A Ca substitutional on Nb (Ca_Nb) in ferroelectric LiNbO₃ (R3c, No. 161) was studied in r2SCAN, where its Bader charge of the Ca atom in charge state +1 equals 1.60 e and its Bader charge of the Ca atom in charge state -3 equals 1.57 e.